DFT results

When Sr₂CuF₆ (Pba2, orthorhombic) is calculated with HSE06, the calculated lowest direct bandgap is 4.55 eV.